scalar-relativistic PBE0 predicts that a pair of neutral Sc and Tl atoms in vacuum (zero of energy at infinitely separated atoms, lowest electronic state obtained) (remark: not checked against measurements) has an interatomic potential energy U(r) at r = 0.3 Å of 9607.7 eV, an interatomic potential energy U(r) at r = 0.35 Å of 6450.6 eV, an interatomic potential energy U(r) at r = 0.4 Å of 4437.6 eV, an interatomic potential energy U(r) at r = 0.45 Å of 3137.3 eV, an interatomic potential energy U(r) at r = 0.5 Å of 2284.7 eV and an interatomic potential energy U(r) at r = 0.6 Å of 1289.0 eV.

PBEsol ΔSCF on r²SCAN+rVV10 geometries predicts that a C atom (bonded to 3 H and C; 2.9 Å above the adsorbate-free surface's top heavy atom) of intact adsorbed AlEt3 on bare Cu(111) (coverage 1.14 per nm²) (remark: its lab check passed, but had no case like this) has a C 1s core-level binding energy (CLBE, Fermi-level reference, aligned to one measured peak) of 284.23 eV.

r²SCAN on r²SCAN+rVV10 geometries gives a polar o-phase (Pca21) HfO$_2$ (101) film with 7 layers of metal ions and vacuum on both sides (polar along c, both faces bare) (remark: not checked against measurements; it may have no barrier to the lower form; only metastable) a vacuum level on the side the polarization points toward minus that on the opposite side of -2.32 eV.

scalar-relativistic PBE0 gives a pair of neutral Sb and Cs atoms in vacuum (CM-frame energies, classical scattering off the repulsive wall of the lowest electronic state found) (remark: not checked against measurements) a cross section for momentum transfer at an energy of 100 eV of 6.27 Å², a cross section for momentum transfer at an energy of 300 eV of 3.89 Å², a cross section for momentum transfer at an energy of 1000 eV of 2.16 Å² and a cross section for momentum transfer at an energy of 3000 eV of 1.14 Å².

rev-vdW-DF2 predicts that Mo_Al in IrAl(110) (Al/Ir-terminated, site depth 2.2 Å) has a z(Mo) − z(top atoms of clean surface) of -2.06 angstrom, a Mo off-centering distance of 0.18 angstrom, a d$_{min}$(Mo–Ir) of 2.47 angstrom, a d$_{min}$(Mo–Al) of 3.00 angstrom, an atoms-in-molecules (AIM) charge of molybdenum of 1.06 e and a largest shift in a host atom's position of 0.13 angstrom.

transition-state theory on HSE06-D3(BJ)//r²SCAN+rVV10 with a ωB97M-V cluster correction predicts that the etch step (*N)2(*NH)Si(CH3) + HF(g) → (*N)2SiF(CH3)···*NH2 (HF adding across the Si-N back bond (to *NH)) on β-Si3N4(0001) with 6.0 NH2 and 6.0 NH per nm² (1.50 nm² cell) (remark: r2SCAN+rVV10 missed its lab check on barriers; a higher saddle may lie on the way) has a decadic logarithm of the barrier-crossing frequency per vacant site in s⁻¹ from the gas at 1 Torr and 250 °C of -5.7, a decadic logarithm of the barrier-crossing frequency per vacant site in s⁻¹ from the gas at 1 Torr and 600 °C of -2.5, a log10 of the elementary-step rate constant in s⁻¹ from the adsorbed state at T = 25 °C of -13.8, a log10 of the elementary-step rate constant in s⁻¹ from the adsorbed state at T = 250 °C of -2.5 and a log10 of the elementary-step rate constant in s⁻¹ from the adsorbed state at T = 600 °C of 3.5.

rev-vdW-DF2 on r²SCAN+rVV10 geometries predicts that one H2 molecule in amorphous GeS2 (at one cell's lowest site, centred 3.12 Å from the nearest atom of the undisturbed glass, closest contact H to S 2.98 Å) (remark: not checked against measurements; a learned potential made the glass) has a ΔE$_{sol}$ (free gas → dissolved state, negative if exothermic) of -0.09 eV.

RPBE predicts that Al substituting for Sc at the coincidence interface of Al3Sc(111) with Ti(0001) (one antisite atom per 0.87 nm², matched at 1:4 surface cells, rotated by 0°, Ti strained by -1.6% and -1.6%) (remark: not checked against measurements; an idealized interface, with no sites tried inside the Ti) has a segregation energy at the most stable site, relative to a substitutional site in bulk Al$_3$Sc (negative = favorable segregation) of -1.34 eV.